Computed values

[r²SCAN] Hf2N6Zr3 [P-3m1]: cell volume per atom = 12.1 Å³ per atom
[r²SCAN] NaRh2Au2In7 [Cmm2]: cell volume per atom = 22.6 Å³ per atom